Computed values

GGA-PBEsol gives Rb₂YScSe₄ (space group P2/m) (uniaxial strain ε = +1.2% along [001]) (remark: without LO-TO splitting) a highest Γ-point phonon frequency of 244 cm^-1.

GGA-PBEsol predicts that TaNbAl6 (space group P4/mmm) (on the lattice of TaNbW6) (remark: without LO-TO splitting) has a highest Γ-point phonon frequency of 295 cm^-1.

HSE gives CaPtGe (space group Imm2) (remark: without LO-TO splitting) a highest Γ-point phonon frequency of 233 cm^-1.

GGA-PBEsol gives TaVIn (space group Imma) (remark: without LO-TO splitting) a highest Γ-point phonon frequency of 379 cm^-1.

HSE gives Cd₂SnO₄ (space group C2/m) (remark: without LO-TO splitting) a highest Γ-point phonon frequency of 665 cm^-1.

PET-OMat-S+D3(BJ) (machine-learned potential) gives Ga₅AlSb₆ (space group P31m) (remark: without LO-TO splitting) a highest Γ-point phonon frequency of 307 cm^-1.

r2SCAN+D3(BJ) gives zincblende MgSe (under biaxial strain of +3% in the (001) plane, other dimensions fixed) (remark: without LO-TO splitting) a highest Γ-point phonon frequency of 256 cm^-1.

r2SCAN+D3(BJ)-ATM gives NaLi₂SbBr₆ (space group R3̄) (with the lattice vectors of NaLi₂AsBr₆) (remark: without LO-TO splitting) a highest Γ-point phonon frequency of 291 cm^-1.